Computed values

amorphous SiO2 with 1.4 free OH per nm², etch step (*O)3Si(OH) + HF(g) + NH3(g) → (*O)2SiF(OH) + *OH + NH3(g) (HF breaking the Si-O back bond, with NH3 as the proton's relay), at the Si that starts bonded to O at 1.62, O at 1.64, O at 1.64 and O at 1.66 Å, whose 1.66 Å bond breaks, 1.45 nm² cell | r2SCAN+rVV10 (remark: not checked against measurements; one patch of a glass that a learned potential made; one site of one small amorphous model; the surface is metastable, as it has a lower form) | ΔE_ads of the co-adsorbed reactant pair (negative if favorable): -2.17 eV | relative energy of the separated products (separated reactants = 0): -2.25 eV | ΔE on going from isolated reactants to isolated products at the preferred site among those tested: -2.32 eV | energy change on forming the adsorbed products from the separated reactants: -3.03 eV | desorption energy E_des of the volatile product: 0.79 eV
GaN(0001), with NH2 on three in four of the top Ga atoms and NH3 on the rest, etch step *Ga + *NH2 + HF(g) + NH3(g) → *Ga-F + NH3(g) + NH3(g) (HF turning NH2 into NH3, with NH3 as the proton's relay), 1.05 nm² cell | RPBE//r2SCAN+rVV10 (remark: not checked against measurements; the polar slab has an unscreened field) | pre-reaction coadsorption energy of both molecules, negative when bound: -0.54 eV | ΔEr from isolated reactants to desorbed products: -1.54 eV | energy of the separated products relative to the separated reactants, at the most favourable site found: -1.54 eV | energy of the adsorbed product state with respect to the separated reactants: 0.67 eV
amorphous Si3N4 with 4.3 F and 4.3 NH per nm², etch step (*N)SiF3 + HF(g) + H2O(g) → *NH + H2O(g) + SiF4(g) (HF breaking the last Si-N back bond, with H2O as the proton's relay; once the site has reacted with 2 HF), at the Si that starts bonded to F at 1.57, F at 1.57, F at 1.58 and N at 1.68 Å, whose 1.68 Å bond breaks, 1.16 nm² cell | rev-vdW-DF2//r2SCAN+rVV10 (remark: not checked against measurements; one patch of a glass that a learned potential made; one site of one small amorphous model; the reference surface relaxed to a lower form; the surface is metastable, as it has a lower form) | ΔE_ads of the co-adsorbed reactant pair (negative if favorable): -1.08 eV
(111)-oriented germanium in which every top surface atom carries one H atom, etch step (*Ge)GeH2Cl + HF(g) + H2O(g) → *GeH + GeH2ClF(g) + H2O(g) (HF breaking the last Ge-Ge back bond, with H2O as the proton's relay), 1.25 nm² surface cell | HSE06-D3(BJ)//r2SCAN+rVV10 with a ωB97M-V cluster correction (remark: not checked against measurements) | ΔE_ads of the co-adsorbed reactant pair (negative if favorable): -0.71 eV | relative energy of the separated products (separated reactants = 0): 0.17 eV | energy change on forming the adsorbed products from the separated reactants: -0.42 eV | ΔE_des for removal of both gas-phase products: 0.59 eV
fluorinated anatase TiO2(101), with 5.2 terminal F and 5.2 bridging F per nm², etch step *TiF2 + *O + HF(g) + H2O(g) → *TiF2-F + *O-H + H2O(g), where F is shared with Ti (HF splitting its H-F bond over TiF2 and O, with H2O as the proton's relay), 1.16 nm² surface cell | ωB97M-V//r2SCAN+rVV10 (remark: not checked against measurements) | pre-reaction coadsorption energy of both molecules, negative when bound: -0.72 eV | ΔEr from isolated reactants to desorbed products: 0.60 eV